Calculated properties

WNbS2Se2 in #156 by PBE+D3(BJ) -> density of states within about 0.2 eV of the Fermi level 0.465 states/eV per atom
Pt2WTe6 in #12 by PBEsol -> volume 25.0 Å³ per atom